Computed values

We ran HSE on CoMnCaP2 in I-4m2 and found that its softest optical mode frequency at q = 0 (negative if unstable) is 195.4 cm-1.

When Mg4La in I4/m is calculated with GGA-PBEsol, the softest optical mode frequency at q = 0 (negative if unstable) is 81.60 cm-1, the phonon resistivity ρph perpendicular to c at T = 300 K is 51.65 μΩ cm, the phonon resistivity ρph parallel to c at T = 300 K is 39.61 μΩ cm, the dimensionless electron–phonon coupling λel-ph is 0.398 and the electronic mean free path ℓ at 300 K is 5.418 nm.

When Al4SbBi3 in P-43m is calculated with r²SCAN, the softest optical mode frequency at q = 0 (negative if unstable) is 47.54 cm-1.

When Gd2Si2O7 in C2/m ((100) plane strained biaxially by +0.75%) is calculated with MACE-MPA-0 (machine-learned potential), the softest optical mode frequency at q = 0 (negative if unstable) is 73.75 cm-1.

When Ga2CuPd in Fm-3m is calculated with SevenNet-0 (machine-learned potential), the softest optical mode frequency at q = 0 (negative if unstable) is 40.04 cm-1.

We ran r²SCAN on InPd3Sr2 in R-3m (in the unit cell of Ca2Pd3In) and found that its softest optical mode frequency at q = 0 (negative if unstable) is 74.97 cm-1.

We ran GGA-PBEsol on Ir3CoSb4Te4 in R3 ((0001) plane strained biaxially by -2.4%) and found that its softest optical mode frequency at q = 0 (negative if unstable) is 88.58 cm-1.

When AgMgKTe2 in I-4m2 is calculated with GGA-PBEsol, the softest optical mode frequency at q = 0 (negative if unstable) is 49.92 cm-1, the average electronic part of the relative permittivity is 6.588 and the direction-averaged n(0) is 2.567.

When CdCa3 in Pm-3m is calculated with PET-OMat-S (machine-learned potential), the softest optical mode frequency at q = 0 (negative if unstable) is 59.88 cm-1.

We ran GGA-PBEsol on GaPSSe3 in P1 ((001) plane strained biaxially by +1%) and found that its softest optical mode frequency at q = 0 (negative if unstable) is 52.81 cm-1, its average electronic part of the relative permittivity is 7.316 and its direction-averaged n(0) is 2.705.

When AuNbZr2 in P4/mmm is calculated with MACE-MPA-0 (machine-learned potential), the softest optical mode frequency at q = 0 (negative if unstable) is 92.42 cm-1.

When Mg4SeTe3 in R3m ((0001) plane strained biaxially by -0.8%) is calculated with r²SCAN, the softest optical mode frequency at q = 0 (negative if unstable) is 31.96 cm-1, the average electronic part of the relative permittivity is 4.833, the direction-averaged n(0) is 2.198 and the birefringence n∥ − n⊥ relative to the optic axis is 0.002.

We ran r²SCAN on CaMg2BN3 in P6_3/mmc ((0001) plane strained biaxially by -0.5%) and found that its softest optical mode frequency at q = 0 (negative if unstable) is 45.78 cm-1.

When CuNCO in Cmcm is calculated with rev-vdW-DF2, the softest optical mode frequency at q = 0 (negative if unstable) is -80.08 cm-1.

When Ag5Hf in P4/mmm is calculated with MACE-MPA-0 (machine-learned potential), the softest optical mode frequency at q = 0 (negative if unstable) is 53.06 cm-1.

We ran HSE06+D3 on BiSeBr in P2_1/m (strained +2.25% in shear between [010] and [100]) and found that its softest optical mode frequency at q = 0 (negative if unstable) is 31.61 cm-1.

We ran GGA-PBEsol on Ga5PAs3Sb in R3m and found that its softest optical mode frequency at q = 0 (negative if unstable) is 37.65 cm-1.

We ran r²SCAN on Al5P2AsN2 in I-4m2 (at p = 3 GPa) and found that its softest optical mode frequency at q = 0 (negative if unstable) is 83.60 cm-1, its average electronic part of the relative permittivity is 7.093 and its direction-averaged n(0) is 2.663.

When AlGa4As5 in I-4 is calculated with GGA-PBEsol, the softest optical mode frequency at q = 0 (negative if unstable) is 87.10 cm-1.

We ran GGA-PBEsol on Sn2CdPb2S5 in R-3m ((0001) plane strained biaxially by -0.75%) and found that its softest optical mode frequency at q = 0 (negative if unstable) is 39.46 cm-1.

We ran GGA-PBEsol on GaSr2BaO in P4/mmm and found that its softest optical mode frequency at q = 0 (negative if unstable) is 54.30 cm-1.

We ran DFT-LDA on Sc2Sn2S5 in P-3m1 and found that its softest optical mode frequency at q = 0 (negative if unstable) is 48.50 cm-1.

We ran GGA-PBEsol on ThAg2K2S4 in C2/m and found that its softest optical mode frequency at q = 0 (negative if unstable) is 61.95 cm-1, its average electronic part of the relative permittivity is 5.655 and its direction-averaged n(0) is 2.378.

We ran GGA-PBEsol on CrMgSr2O6 in I4/m and found that its softest optical mode frequency at q = 0 (negative if unstable) is 43.56 cm-1.